formula, system, method, remark, result
the sublimation 1/2 Al2(OtBu)6(s) → AlC12H27O3(g), "molecular crystal, space group P-1, 1 formula unit per primitive cell, hypothetical packing copied from the In analogue, an ordered model of a disordered crystal", r2SCAN+rVV10//rev-vdW-DF2, the same calculation in rev-vdW-DF2 missed its lab check on differences between like compounds, static sublimation energy (no vibrations) 218.1 kJ/mol; sublimation enthalpy at 298 K 213.8 kJ/mol
solid In(C4H10NO)(Me)2 (C4H10NO has SMILES CNCCC[O-]), "molecular crystal, space group P21, 2 formula units per primitive cell, hypothetical packing copied from the Ga analogue", PBE0-D4//rev-vdW-DF2, "the same calculation in rev-vdW-DF2 missed its lab check on differences between like compounds; the real compound may be bridged, and far less volatile", static sublimation energy (no vibrations) 117.9 kJ/mol; sublimation enthalpy at 298 K 111.6 kJ/mol; D4 dispersion part of the static sublimation energy 76.9 kJ/mol
solid Ga(tBu-dad)I2, "molecular crystal, space group P21, 2 formula units per primitive cell", rev-vdW-DF2, this method missed its lab check on differences between like compounds; this functional's sublimation energies depend on the pseudopotentials, static sublimation energy (no vibrations) 108.2 kJ/mol; sublimation enthalpy at 298 K (estimated as the static energy minus 2RT) 103.2 kJ/mol; energy to separate the crystal into unrelaxed molecules 110.1 kJ/mol; energy change of a free molecule on relaxing from its shape in the crystal -1.9 kJ/mol
GeF4 crystal, "molecular crystal, space group I-43m, 1 formula unit per primitive cell", r2SCAN+rVV10//rev-vdW-DF2, the same calculation in rev-vdW-DF2 missed its lab check on differences between like compounds, static sublimation energy (no vibrations) 53.7 kJ/mol; sublimation enthalpy at 298 K 48.8 kJ/mol
solid C8H18Cl4Si2 (SMILES CC(C)(C)[Si](Cl)(Cl)[Si](Cl)(Cl)C(C)(C)C), "molecular crystal, space group P-1, 1 formula unit per primitive cell", r2SCAN+rVV10//rev-vdW-DF2, the same calculation in rev-vdW-DF2 missed its lab check on differences between like compounds, static sublimation energy (no vibrations) 98.2 kJ/mol; sublimation enthalpy at 298 K 93.9 kJ/mol
solid Ti(C5H4tBu)2Cl2, "molecular crystal, space group P21, 2 formula units per primitive cell", rev-vdW-DF2, this method missed its lab check on differences between like compounds; this functional's sublimation energies depend on the pseudopotentials, static sublimation energy (no vibrations) 146.1 kJ/mol; sublimation enthalpy at 298 K (estimated as the static energy minus 2RT) 141.2 kJ/mol; energy to separate the crystal into unrelaxed molecules 150.8 kJ/mol; energy change of a free molecule on relaxing from its shape in the crystal -4.7 kJ/mol
solid-to-gas transition of Mo2(O2CCF3)4, "molecular crystal, space group P-1, 1 formula unit per primitive cell", r2SCAN-D4//rev-vdW-DF2, the same calculation in rev-vdW-DF2 missed its lab check on differences between like compounds, static sublimation energy (no vibrations) 141.9 kJ/mol; sublimation enthalpy at 298 K 135.4 kJ/mol; D4 dispersion part of the static sublimation energy 71.1 kJ/mol
sublimation 1/2 Zn2(S2CNEt2)4(s) → ZnC10H20N2S4(g), "molecular crystal, space group P21/c, 2 formula units per primitive cell", r2SCAN+rVV10//rev-vdW-DF2, the same calculation in rev-vdW-DF2 missed its lab check on differences between like compounds, static sublimation energy (no vibrations) 162.9 kJ/mol; sublimation enthalpy at 298 K 159.2 kJ/mol
the sublimation 1/2 Ga2(C2H7N2)2H4(s) → GaC2H9N2(g) (C2H7N2 has SMILES CN(C)[NH-]), "molecular crystal, space group Cc, 2 formula units per primitive cell", rev-vdW-DF2, this method missed its lab check on differences between like compounds; this functional's sublimation energies depend on the pseudopotentials, static sublimation energy (no vibrations) 135.6 kJ/mol; sublimation enthalpy at 298 K 128.2 kJ/mol
solid Ga(C14H26N3)(Me)2 (C14H26N3 has SMILES CC(C)(C)NCc1ccc(CNC(C)(C)C)[n-]1), "molecular crystal, space group P-1, 2 formula units per primitive cell, hypothetical packing copied from the Al analogue", PBE0-D4//rev-vdW-DF2, the same calculation in rev-vdW-DF2 missed its lab check on differences between like compounds, static sublimation energy (no vibrations) 125.5 kJ/mol; sublimation enthalpy at 298 K (estimated as the static energy minus 2RT) 120.5 kJ/mol; D4 dispersion part of the static sublimation energy 121.8 kJ/mol
"solid Hf(C17H29)(C7H7) (C17H29 has SMILES CC(C)c1c[c-](C(C)C)c(C(C)C)c1C(C)C, C7H7 has SMILES C1=CC=C[CH-]C=C1)", "molecular crystal, space group P21/c, 4 formula units per primitive cell, hypothetical packing copied from the Zr analogue", r2SCAN+rVV10//rev-vdW-DF2, the same calculation in rev-vdW-DF2 missed its lab check on differences between like compounds, static sublimation energy (no vibrations) 142.0 kJ/mol; sublimation enthalpy at 298 K (estimated as the static energy minus 2RT) 137.0 kJ/mol
solid C8H12GeO8 (SMILES CC(=O)[O][Ge]([O]C(C)=O)([O]C(C)=O)[O]C(C)=O), "molecular crystal, space group P-421c, 2 formula units per primitive cell, hypothetical packing copied from the Si analogue", PBE0-D4//rev-vdW-DF2, the same calculation in rev-vdW-DF2 missed its lab check on differences between like compounds, static sublimation energy (no vibrations) 121.2 kJ/mol; sublimation enthalpy at 298 K 115.5 kJ/mol; D4 dispersion part of the static sublimation energy 93.9 kJ/mol
solid Ga(C11H13N2O)(Me)2 (C11H13N2O has SMILES CC([O-])=CC(C)=NCc1ccccn1), "molecular crystal, space group Pnma, 4 formula units per primitive cell, hypothetical packing copied from the Al analogue", r2SCAN+rVV10//rev-vdW-DF2, the same calculation in rev-vdW-DF2 missed its lab check on differences between like compounds, static sublimation energy (no vibrations) 115.4 kJ/mol; sublimation enthalpy at 298 K (estimated as the static energy minus 2RT) 110.4 kJ/mol
solid Ga(hmds)2(C7H13N)H (C7H13N has SMILES C1CN2CCC1CC2), "molecular crystal, space group P-1, 2 formula units per primitive cell", rev-vdW-DF2, this method missed its lab check on differences between like compounds; this functional's sublimation energies depend on the pseudopotentials, static sublimation energy (no vibrations) 148.4 kJ/mol; sublimation enthalpy at 298 K (estimated as the static energy minus 2RT) 143.4 kJ/mol; energy to separate the crystal into unrelaxed molecules 154.6 kJ/mol; energy change of a free molecule on relaxing from its shape in the crystal -6.3 kJ/mol
"solid Ti(C17H29)(C7H7) (C17H29 has SMILES CC(C)c1c[c-](C(C)C)c(C(C)C)c1C(C)C, C7H7 has SMILES C1=CC=C[CH-]C=C1)", "molecular crystal, space group P21/c, 4 formula units per primitive cell, hypothetical packing copied from the Zr analogue", r2SCAN-D4//rev-vdW-DF2, the same calculation in rev-vdW-DF2 missed its lab check on differences between like compounds, static sublimation energy (no vibrations) 116.3 kJ/mol; sublimation enthalpy at 298 K (estimated as the static energy minus 2RT) 111.4 kJ/mol; D4 dispersion part of the static sublimation energy 80.2 kJ/mol
the sublimation 2 VF5(s) → V2F10(g), "chain structure, space group Pnma, 8 formula units per primitive cell", r2SCAN+rVV10//rev-vdW-DF2, the same calculation in rev-vdW-DF2 missed its lab check on differences between like compounds, static sublimation energy (no vibrations) 84.1 kJ/mol; sublimation enthalpy at 298 K (estimated as the static energy minus 2RT) 79.1 kJ/mol
solid Ta(tBu-amd)2(NtBu)F, "molecular crystal, space group P21/c, 4 formula units per primitive cell, an ordered model of a disordered crystal", rev-vdW-DF2, this method missed its lab check on differences between like compounds; this functional's sublimation energies depend on the pseudopotentials, static sublimation energy (no vibrations) 144.2 kJ/mol; sublimation enthalpy at 298 K (estimated as the static energy minus 2RT) 139.3 kJ/mol; energy to separate the crystal into unrelaxed molecules 148.4 kJ/mol; energy change of a free molecule on relaxing from its shape in the crystal -4.2 kJ/mol
solid Mo(C6H6)2, "molecular crystal, space group Pa-3, 4 formula units per primitive cell, hypothetical packing copied from the Cr analogue", r2SCAN-D4//rev-vdW-DF2, the same calculation in rev-vdW-DF2 missed its lab check on differences between like compounds; the crystal wasn't fully relaxed, static sublimation energy (no vibrations) 90.2 kJ/mol; sublimation enthalpy at 298 K 85.4 kJ/mol; D4 dispersion part of the static sublimation energy 58.4 kJ/mol
sublimation 1/2 Hf2(C5H12N3)6Cl2(s) → HfC15ClH36N9(g) (C5H12N3 has SMILES CN(C)C(=[N-])N(C)C), "molecular crystal, space group P-1, 1 formula unit per primitive cell", rev-vdW-DF2, this method missed its lab check on differences between like compounds; this functional's sublimation energies depend on the pseudopotentials, static sublimation energy (no vibrations) 210.0 kJ/mol; sublimation enthalpy at 298 K (estimated as the static energy minus 2RT) 205.0 kJ/mol
solid Ti(C12H24N3)2Cl2 (C12H24N3 has SMILES CC(C)N=C([N-]C(C)C)N1CCCCC1), "molecular crystal, space group P-1, 2 formula units per primitive cell", PBE0-D4//rev-vdW-DF2, the same calculation in rev-vdW-DF2 missed its lab check on differences between like compounds, static sublimation energy (no vibrations) 144.6 kJ/mol; sublimation enthalpy at 298 K (estimated as the static energy minus 2RT) 139.6 kJ/mol; D4 dispersion part of the static sublimation energy 156.8 kJ/mol
solid Zn(C10H18NO)2 (C10H18NO has SMILES CCC(CC)N=C(C)C=C(C)[O-]), "molecular crystal, space group P21/c, 4 formula units per primitive cell", PBE0-D4//rev-vdW-DF2, the same calculation in rev-vdW-DF2 missed its lab check on differences between like compounds, static sublimation energy (no vibrations) 118.4 kJ/mol; sublimation enthalpy at 298 K (estimated as the static energy minus 2RT) 113.4 kJ/mol; D4 dispersion part of the static sublimation energy 136.1 kJ/mol
solid Ir(C5Me5)(allyl)(C2F5) (C2F5 has SMILES F[C-](F)C(F)(F)F), "molecular crystal, space group P-1, 4 formula units per primitive cell", rev-vdW-DF2, this method missed its lab check on differences between like compounds; this functional's sublimation energies depend on the pseudopotentials, static sublimation energy (no vibrations) 121.0 kJ/mol; sublimation enthalpy at 298 K (estimated as the static energy minus 2RT) 116.0 kJ/mol; energy to separate the crystal into unrelaxed molecules 124.5 kJ/mol; energy change of a free molecule on relaxing from its shape in the crystal -3.6 kJ/mol
sublimation In2(CH2SiMe3)4(OiPr)2(s) → In2(CH2SiMe3)4(OiPr)2(g) (CH2SiMe3 has SMILES C[Si](C)(C)[CH2-]), "molecular crystal, space group P-1, 2 formula units per primitive cell", rev-vdW-DF2, this method missed its lab check on differences between like compounds; this functional's sublimation energies depend on the pseudopotentials, static sublimation energy (no vibrations) 163.6 kJ/mol; sublimation enthalpy at 298 K (estimated as the static energy minus 2RT) 158.6 kJ/mol; energy to separate the crystal into unrelaxed molecules 168.3 kJ/mol; energy change of a free molecule on relaxing from its shape in the crystal -4.7 kJ/mol
solid Hf(C5H5)2Cl2, "molecular crystal, space group P-1, 4 formula units per primitive cell, hypothetical packing copied from the Zr analogue", r2SCAN-D4//rev-vdW-DF2, the same calculation in rev-vdW-DF2 missed its lab check on differences between like compounds, static sublimation energy (no vibrations) 97.0 kJ/mol; sublimation enthalpy at 298 K 91.7 kJ/mol; D4 dispersion part of the static sublimation energy 50.5 kJ/mol